Calculated properties

- SiO2 (amorphous, 4.1 surface OH per nm²), C atom (in a molecule with no bond to the surface; bonded to 2 H, C and Si) of intact adsorbed Si(nPr)Cl3, 0.69 nm⁻² coverage: PBEsol ΔSCF on r2SCAN+rVV10 geometries (remark: its lab check passed, but had no case like this; one small patch, and a learned potential made the glass; the surface is metastable, as it has a lower form) C 1s binding energy (referenced to the vacuum level of the adsorbate-free surface, calibrated to one measured line) 289.87 eV
- clean α-Al2O3(0001) slab, C atom (in C4H10Ga; bonded to 3 H and C; C-C 1.53 Å) of reacted GaEt3 (split into C4H10Ga (on Al and O) and C2H5 (on Al)), 0.73 nm⁻² coverage: PBEsol ΔSCF on r2SCAN+rVV10 geometries (remark: its lab check passed, but had no case like this; other products may be lower) C 1s binding energy (referenced to the vacuum level of the adsorbate-free surface, calibrated to one measured line) 290.94 eV
- uncovered (0001) face of ruthenium, C atom (in C9H15Pt; bonded to H, 2 C and Pt, and to Ru of the surface; C-C 1.46 to 1.48 Å, C-Pt 2.41 Å, C-surface Ru 2.32 Å; one of 2 alike) of the adsorbed product of the step Pt(MeCp)Me3 → C9H15Pt* + H* (Pt(MeCp)Me3 dissociates at a C-H bond of the ring's methyl), 0.99 nm⁻² coverage: PBEsol ΔSCF on r2SCAN+rVV10 geometries (remark: its lab check passed, but had no case like this; the product may have lower forms) C 1s BE (vs. EF, one-point calibration to experiment) 285.08 eV
- Si(100)-(2×1), with one OH and one H on each dimer, and every OH on the same side of the row, C atom (in C7H6O; bonded to H and 2 C; one of 5 alike) of reacted benzaldehyde (inserted into a surface Si-Si bond), coverage 0.85 per nm²: PBEsol ΔSCF on r2SCAN+rVV10 geometries (remark: its lab check passed, but had no case like this; other products may be lower) C 1s binding energy (referenced to the vacuum level of the adsorbate-free surface, calibrated to one measured line) 289.03 eV